1. HCOO adsorbed on Ru(0001) precovered with 1.3 hfac per nm², 1.59 nm² cell, hfac: hexafluoroacetylacetonate: RPBE//rev-vdW-DF2 (remark: the same calculation in rev-vdW-DF2 missed its lab check on clean surfaces; the clean surface's cell may differ in width) ΔΔE_ads vs. clean surface (positive = weaker binding) 0.07 eV
2. Ir(MeCp)(cod) adsorbed on Ir(211) precovered with 5.5 H per nm², 1.82 nm² cell, cod: 1,5-cyclooctadiene: RPBE//rev-vdW-DF2 (remark: the same calculation in rev-vdW-DF2 missed its lab check on clean surfaces; an adsorbate's ring lies on the surface, and has nearly left its metal; it binds differently on the clean surface) ΔΔE_ads vs. clean surface (positive = weaker binding) 1.28 eV
3. Rh(hfac)(CO)2 adsorbed on Rh(211) precovered with 5.6 NH per nm², 1.78 nm² cell, hfac: hexafluoroacetylacetonate: rev-vdW-DF2 (remark: this method missed its lab check on clean surfaces; it binds differently on the clean surface) ΔΔE_ads vs. clean surface (positive = weaker binding) 1.30 eV
4. Ru(acac)3 adsorbed on Al-terminated RuAl(100) precovered with 14.9 Al per nm², 1.61 nm² cell, acac: acetylacetonate: RPBE//rev-vdW-DF2 (remark: the same calculation in rev-vdW-DF2 missed its lab check on clean surfaces; the layer is metastable; it binds differently on the clean surface) ΔΔE_ads vs. clean surface (positive = weaker binding) 0.07 eV
5. Al(CH3)2Cl adsorbed on Al-terminated Al3Ti(110) precovered with 8.6 Br per nm², 1.4 nm² cell: RPBE//rev-vdW-DF2 (remark: the same calculation in rev-vdW-DF2 missed its lab check on clean surfaces; the surface itself rearranges; the layer rearranges into a lower form than its reference; an adsorbate has partly split; an adsorbed state may be short-lived; may include a further rebuilding of the surface; it binds differently on the clean surface) ΔΔE_ads vs. clean surface (positive = weaker binding) 0.54 eV
6. SiH3CH3/Si-terminated NbSi2(10-12) with an Cl precoverage of 9.1 nm⁻², A = 1.53 nm²: optB88-vdW//rev-vdW-DF2 (remark: the same calculation in rev-vdW-DF2 missed its lab check on clean surfaces; the surface itself rearranges; an adsorbed state may be short-lived; the layer has a lower arrangement that the search missed; the search may have missed a lower arrangement of the layer; may include a further rebuilding of the surface; it binds differently on the clean surface) ΔΔE_ads vs. clean surface (positive = weaker binding) 0.22 eV